First-principles data

Crystal; Space group; Method; Result; measured
Zn3AuPd4La2; P-4m2, #115; r2SCAN; "Im ε_inter at ħω = 3 eV 11; Im ε_inter at ħω = 5 eV 4.6"; -
Pd3IrGe2; Ibam, #72; r2SCAN; calculated energy gap including spin-orbit interaction 0.00 eV; -
RhFe2O; P3m1, #156; r2SCAN; "Bader volume averaged over Fe sites 10.8 Å^3; Bader volume averaged over Rh sites 16.6 Å^3; Bader volume averaged over O sites 10.6 Å^3"; -
BiYLaAs; R3m, #160; r2SCAN+rVV10; density of states at the Fermi energy including spin-orbit interaction 0.15 per eV per atom; -
Ca2Mg5Pt3; Cmc21; r2SCAN; "density of states at the Fermi energy including spin-orbit interaction 0.41 per eV per atom; cohesive energy Ec including the spin-orbit interaction 3.52 eV per atom"; -
Al4AuPdCa2; Amm2, #38; r2SCAN; "Im ε_inter at ħω = 0.5 eV 60; Im ε_inter at ħω = 0.75 eV 35; Im ε_inter at ħω = 1 eV 27; Im ε_inter at ħω = 1.25 eV 16; Im ε_inter at ħω = 1.5 eV 13; Im ε_inter at ħω = 2 eV 15"; -
PuNiHgO6; C2/c, #15; r2SCAN+U; "calculated direct band gap 1.02 eV; calculated energy gap including spin-orbit interaction 0.85 eV"; -
Au6AgPd5; Cmmm, #65; r2SCAN; "unscreened Drude plasma frequency ħω_p 5.85 eV; smallest principal value of unscreened ħω_p 5.11 eV; lowest plasmon energy 22.23 eV; plasmonic figure of merit −ε′/ε″ at 633 nm 0.41; solar energy absorption of an opaque layer 35 %; visible light transmittance of a 10 nm film 29 %"; -
Tl2CeNdS4; P2/m; r2SCAN+rVV10; "electron density-of-states effective mass 4.2 m_e; CB effective density of states at 300 K 2.2e+20 per cm³; energy separation to the next conduction band of the same spin 0.03 eV; mdh* 24 m_e; effective valence band density of states (300 K) 3e+21 per cm³; energy separation to the next valence band of the same spin 0.97 eV"; -
C6H14Cl5MoN2O2; P-1; HSE06; calculated band gap Eg 3.0 eV; -
AlGa6Ba12; C2/m, #12; r2SCAN; E_f -0.3 eV per atom; -
Mn5Ge; Cmmm, #65; r2SCAN; "single-crystal elastic constant C11 128 GPa; single-crystal elastic constant C12 60.2 GPa; single-crystal elastic constant C13 30.1 GPa; single-crystal elastic constant C22 98.7 GPa; single-crystal elastic constant C23 65.7 GPa; single-crystal elastic constant C33 116 GPa"; -
Sn4Pt2Co; R-3m, #166; r2SCAN; g(EF) 0.33 per eV per atom; -
Rh4Sc5Si10; P4/mbm, #127; r2SCAN; E_f -0.9 eV per atom; -
Al45V7; C2/m, #12; r2SCAN; "shear modulus μ 71.8 GPa; Young's modulus 176 GPa; Poisson's ratio 0.22; mass density 3.17 g/cc; B 105 GPa; universal anisotropic index 0.05"; density = 3.099 g/cm³ (X-ray)
Al2Ca3Sb4; C2/c, #15; r2SCAN+SOC; "spin splitting of the valence band 0.00 meV; k-linear spin-splitting coefficient of the valence band 0.00 eV Å; conduction band spin-splitting energy 0.00 meV; spin-splitting coefficient α for conduction electrons 0.00 eV Å"; -
CrTi3(PO4)6; R3; HSE06; calculated band gap Eg 1.4 eV; -
o-Fe7C3; Pnma, #62; r2SCAN; net spin moment 1.5 μ_B/atom; -
Y3Pd2Ga4; C2/m; r2SCAN; "Im ε_inter at ħω = 3 eV 8.2; Im ε_inter at ħω = 5 eV 8.2"; -
K4NpO2(SO4)2Cl; P2/c; r2SCAN+U; site-resolved magnetic moment (Np) 1.57 μ_B; -
La2YZn2Ga2; R-3m; r2SCAN; mass density 6.69 g/cc; -
GaCoCu2; F-43m, #216; r2SCAN; E_f 0.0 eV per atom; -
Ti3Co2Zn; P4/mmm; r2SCAN; ρλ product along the least favorable axis 166 ×10⁻¹⁶ Ω m²; -
C15H13Br2MnN3; P-1, #2; r2SCAN+rVV10; "hull distance 176 meV atom⁻¹; cohesive energy of the solid 5.03 eV per atom; mass density 1.99 g/cc"; -
Sc3GeSe2; Immm, #71; r2SCAN; "Im ε_inter at ħω = 0.5 eV 3.3; Im ε_inter at ħω = 0.75 eV 1.9; Im ε_inter at ħω = 1 eV 3.7; Im ε_inter at ħω = 1.25 eV 5.4; Im ε_inter at ħω = 1.5 eV 7.1; Im ε_inter at ħω = 2 eV 11"; -
ScPd2Si; Cmcm; r2SCAN; "avg. Bader charge (Sc) 1.65 e; avg. Bader charge (Pd) -0.94 e; avg. Bader charge (Si) 0.23 e"; -
Sc2MgRh4In; R-3m; r2SCAN; "ratio of absorption cross-section to particle volume for a small sphere suspended in water at wavelengths of 400 to 700 nm 20 μm²/μm³; ratio of absorption cross-section to particle volume for a small sphere suspended in water at wavelengths of 700 to 1350 nm 5.0 μm²/μm³"; -
CeCm3(PO4)4; Cm, #8; r2SCAN+U; "energy separation to the next valence band of the same spin 2.33 eV; energy spacing ΔE between the α- and β-spin valence-band tops 2.32 eV"; -
MoScCa2O6; P21/c, #14; r2SCAN+U; site-resolved magnetic moment (Mo) 0.53 μ_B; -
CdHgTlCl5; C2/c, #15; r2SCAN+rVV10; "number of electrons in occupied 6s states per Tl atom 2.0; barycentre of the filled part of the Tl 6s band referenced to the valence band edge Ev -2.59 eV; number of electrons in occupied 6p states per Tl atom 0.7; number of electrons in occupied 5d states per Hg atom 10; barycentre of the filled part of the Hg 5d band referenced to the valence band edge Ev -5.37 eV; number of electrons in occupied 4d states per Cd atom 10"; -
CuLuRbSe3; Cmcm, #63; r2SCAN+rVV10; "number of electrons in occupied 4p states per Rb atom 6.0; occupied Rb 4p band centre relative to EF -10.46 eV; number of electrons in occupied 5d states per Lu atom 2.1; number of electrons in occupied 4f states per Lu atom 14; occupied Lu 4f band centre relative to EF -4.11 eV; number of electrons in occupied 3d states per Cu atom 9.6"; -
IrSrF6; C2/m, #12; r2SCAN; me* 23.00 m_e; -